When the (001) surface of MnFeB3 (Cmcm) (10.3 Å film) is calculated with HSE, the theoretical band gap is 0.0 eV.
We ran HSE on Po3TeY4 (Pm-3m) and found that its theoretical band gap is 0.0 eV.
When the (100) surface of BeCdSe2 (Pna21) (6.7 Å film) is calculated with HSE, the theoretical band gap is 3.0 eV.
We ran LDA on the (10-11) surface plane of Ag3Ga2 (R-3) (12.0 Å thin film) and found that its theoretical band gap is 0.0 eV.
We ran r²SCAN+rVV10 on the (110) surface plane of NiO4Ta (I4_1md) (11.6 Å thin film) and found that its theoretical band gap is 0.6 eV.
We ran HISS on the (001) surface plane of Ag2Pd (Pnma) (9.1 Å thin film) and found that its theoretical band gap is 0.0 eV.
We ran r²SCAN on MnS4V (P-1) and found that its theoretical band gap is 0.0 eV.
We ran SCAN0 on LiAgIn4Se6I2 (P1) and found that its theoretical band gap is 2.6 eV.